Simulation summary

formula, functional, result
WSi2 deposition via W(CH3)6(g) + Si2H6(g) → WSi2(s) + 3 H2(g) + 6 CH3(g), CCSD(T) with measured sublimation enthalpies and rev-vdW-DF2's formation energy of the solid, enthalpy change of the reaction at 298 K 4.57 eV
the reaction AlH(N(CH3)2)* → AlH* + N(CH3)2* on Al-terminated Ni2Al3(10-11), RPBE//rev-vdW-DF2, activation barrier relative to the adsorbed reactant 0.62 eV